DFT results

compound, space group, method, magnetic-ion share of the DMFT DOS at the gap edge where that share is smaller (0 if gapless or if a wide band sets the gap) [%], DMFT average long-lived local moment per Cr atom [μ_B]
spinel CdCr₂Se₄, Fd-3m, r2SCAN+DMFT at 600 K with a fixed double counting, 40, 3.22